K3Pb2RbZn2 (Pm, No. 6) was studied in DFT-r2SCAN, where its electrons per atom (filled shells, Pb 6s) equals 1.8, its band centre from the valence band top (filled shells, Pb 6s) equals -8.17 eV, its electrons per atom (filled shells, Pb 6p) equals 4.0 and its band centre from the valence band top (filled shells, Pb 6p) equals -1.18 eV.

Within DFT-r2SCAN, Zr4Al11Si (Pmmm) is found to have an electrons per atom (filled shells, Zr 4d) of 3.6, a band centre from the Fermi level (filled shells, Zr 4d) of -2.57 eV, an electrons per atom (filled shells, Al 3p) of 2.1, a band centre from the Fermi level (filled shells, Al 3p) of -3.85 eV, an electrons per atom (filled shells, Si 3p) of 2.7 and a band centre from the Fermi level (filled shells, Si 3p) of -4.12 eV.

Within r²SCAN+U, CrIn2MnO6 (P1, No. 1) is found to have an electrons per atom (filled shells, Mn 3d) of 4.9, a band centre from the valence band top (filled shells, Mn 3d) of -3.77 eV, an electrons per atom (filled shells, In 5s) of 0.6, a band centre from the valence band top (filled shells, In 5s) of -5.68 eV, an electrons per atom (filled shells, In 5p) of 0.7 and a band centre from the valence band top (filled shells, In 5p) of -4.20 eV.

AsClCo2O4 (P21/m, No. 11) was studied in r²SCAN+U, where its electrons per atom (filled shells, Co 3d) equals 7.2, its band centre from the valence band top (filled shells, Co 3d) equals -2.50 eV, its electrons per atom (filled shells, As 4s) equals 0.5, its band centre from the valence band top (filled shells, As 4s) equals -9.22 eV, its electrons per atom (filled shells, As 4p) equals 1.2 and its band centre from the valence band top (filled shells, As 4p) equals -5.26 eV.

Within DFT-r2SCAN, CoMn3W2 (R-3m, No. 166) is found to have an electrons per atom (filled shells, W 5d) of 5.1, a band centre from the Fermi level (filled shells, W 5d) of -2.67 eV, an electrons per atom (filled shells, Mn 3d) of 5.8, a band centre from the Fermi level (filled shells, Mn 3d) of -2.81 eV, an electrons per atom (filled shells, Co 3d) of 7.8 and a band centre from the Fermi level (filled shells, Co 3d) of -2.48 eV.

Within r²SCAN+U, K2Co(H2P2O7)2·2H2O (P-1, No. 2) is found to have an electrons per atom (filled shells, K 3p) of 6.0, a band centre from the valence band top (filled shells, K 3p) of -11.84 eV, an electrons per atom (filled shells, Co 3d) of 7.2, a band centre from the valence band top (filled shells, Co 3d) of -1.98 eV, an electrons per atom (filled shells, H 1s) of 0.4 and a band centre from the valence band top (filled shells, H 1s) of -7.94 eV.

Within r²SCAN+U, CsF12K2Mo3 (R-3m, No. 166) is found to have an electrons per atom (filled shells, F 2p) of 5.7 and a band centre from the valence band top (filled shells, F 2p) of -4.43 eV.

Within DFT-r2SCAN, AlBTa (Cmcm, No. 63) is found to have an electrons per atom (filled shells, Ta 5d) of 4.1, a band centre from the Fermi level (filled shells, Ta 5d) of -3.11 eV, an electrons per atom (filled shells, Al 3p) of 2.1, a band centre from the Fermi level (filled shells, Al 3p) of -4.01 eV, an electrons per atom (filled shells, B 2p) of 2.5 and a band centre from the Fermi level (filled shells, B 2p) of -5.16 eV.

C11H9NO4 (P21, No. 4) was studied in r²SCAN+rVV10, where its electrons per atom (filled shells, C 2p) equals 2.6, its band centre from the valence band top (filled shells, C 2p) equals -4.57 eV, its electrons per atom (filled shells, H 1s) equals 0.7, its band centre from the valence band top (filled shells, H 1s) equals -5.03 eV, its electrons per atom (filled shells, O 2p) equals 4.6 and its band centre from the valence band top (filled shells, O 2p) equals -3.31 eV.

Within r²SCAN+rVV10, Al3(PO4)2F3·7H2O (P-1) is found to have an electrons per atom (filled shells, O 2p) of 5.1, a band centre from the valence band top (filled shells, O 2p) of -3.33 eV, an electrons per atom (filled shells, F 2p) of 5.7 and a band centre from the valence band top (filled shells, F 2p) of -3.73 eV.

Within DFT-r2SCAN, La12Cu5Sn (Immm) is found to have an electrons per atom (filled shells, Sn 5s) of 1.4, a band centre from the Fermi level (filled shells, Sn 5s) of -7.15 eV, an electrons per atom (filled shells, Sn 5p) of 3.0 and a band centre from the Fermi level (filled shells, Sn 5p) of -1.81 eV.

Within r²SCAN+U, Cu3Mn3O16Te2 (Cm, No. 8) is found to have an electrons per atom (filled shells, Te 5p) of 1.2, a band centre from the Fermi level (filled shells, Te 5p) of -6.44 eV, an electrons per atom (filled shells, O 2p) of 4.9 and a band centre from the Fermi level (filled shells, O 2p) of -3.63 eV.

C10H20O3S2 (P-1, No. 2) was studied in r²SCAN+rVV10, where its electrons per atom (filled shells, C 2p) equals 2.9, its band centre from the valence band top (filled shells, C 2p) equals -5.67 eV, its electrons per atom (filled shells, H 1s) equals 0.7, its band centre from the valence band top (filled shells, H 1s) equals -5.67 eV, its electrons per atom (filled shells, O 2p) equals 4.4 and its band centre from the valence band top (filled shells, O 2p) equals -4.02 eV.

Within DFT-r2SCAN, SrIrCuGa (R3m) is found to have an electrons per atom (filled shells, Ir 5d) of 8.4, a band centre from the Fermi level (filled shells, Ir 5d) of -2.38 eV, an electrons per atom (filled shells, Cu 3d) of 9.7, a band centre from the Fermi level (filled shells, Cu 3d) of -3.15 eV, an electrons per atom (filled shells, Ga 4s) of 1.3 and a band centre from the Fermi level (filled shells, Ga 4s) of -7.07 eV.

Ge6Lu4Rh7 (Im-3m, No. 229) was studied in DFT-r2SCAN, where its electrons per atom (filled shells, Ge 4s) equals 1.3, its band centre from the Fermi level (filled shells, Ge 4s) equals -9.21 eV, its electrons per atom (filled shells, Ge 4p) equals 2.8 and its band centre from the Fermi level (filled shells, Ge 4p) equals -3.39 eV.

Within DFT-r2SCAN, AlCGaSc2 (P4/mmm, No. 123) is found to have an electrons per atom (filled shells, Sc 3d) of 1.8, a band centre from the Fermi level (filled shells, Sc 3d) of -2.43 eV, an electrons per atom (filled shells, Ga 4s) of 1.2, a band centre from the Fermi level (filled shells, Ga 4s) of -6.38 eV, an electrons per atom (filled shells, Ga 4p) of 2.6 and a band centre from the Fermi level (filled shells, Ga 4p) of -1.98 eV.